Computed values

Mo(110): MoO2(acac)* -> MoO2* + acac* (acac: acetylacetonate) was studied in harmonic transition-state theory on RPBE//rev-vdW-DF2 (remark: the barrier may be too low, as DFT didn't follow the whole path; an earlier saddle may be higher), where its log10 k_fwd (s⁻¹) at 200 °C equals 9.1, its log10 k_fwd (s⁻¹) at 300 °C equals 10.0, its log10 k_fwd (s⁻¹) at 400 °C equals 10.7 and its 300 °C reverse rate constant per site at unit coverages, log10(k/s⁻¹) equals 3.9. The reaction HfCp2Cl2 → Hf(C5H5)2Cl* + Cl* (HfCp2Cl2 = dichlorobis(cyclopentadienyl)hafnium) on amorphous Ta2O5 with 4.7 OH per 100 Å² of surface (A = 1.27 nm², P = 10 Pa) was studied in transition-state theory on HSE06-D3(BJ)//r2SCAN+rVV10 (remark: r2SCAN+rVV10 missed its lab check on sticking probabilities; one patch of a glass that a learned potential made; the slab has a lower form), where its log10 of the first-order rate constant for reaction of the adsorbed species, in s⁻¹, at 250 °C equals 5.9. indium-doped wurtzite AlN (8.33% of cation sites) ((0001) film, +3% biaxial strain, one Al44In4N48 SQS) was studied in r2SCAN+rVV10 (remark: this method missed its lab check), where its thickness-extensional coupling factor squared, k_t² equals 13.9 %. an O vacancy with added S near the interface of SiO2 on Si3N4 (0.2 Å into the a-Si3N4 from interface 1) was studied in HISS (remark: one site in one model; the defect moves or rebonds away from this site; not checked against measurements), where its binding energy of S relative to a free S atom (positive if bound), Fermi level at the VBM of amorphous Si3N4 equals 3.85 eV.